Computed values

C8H8F6N2O4S2 [Cc] / r2SCAN+rVV10 / b-axis hole effective mass: 17 m₀ / hole effective mass mh* at 17° from [001]: 24 m₀
Mn₆FeSnN₂ [P4/mmm] / r2SCAN meta-GGA / interband ε2 at 3 eV: 13 / interband ε2 at 5 eV: 8.2
MnFeSiO4 [Pnma] / r2SCAN+U / Mn-site Vzz: 4.68 ×10²¹ V/m² / EFG asymmetry parameter η at the Mn site: 0.49 / magnitude of the Mn quadrupole coupling constant: 37.4 MHz / Mn NQR frequency ν_NQR (highest line): 10.8 MHz / Fe-site Vzz: 17.2 ×10²¹ V/m² / EFG asymmetry parameter η at the Fe site: 0.42
Ga2Al5 [R-3m] / r2SCAN meta-GGA / formation energy: 0.16 eV atom⁻¹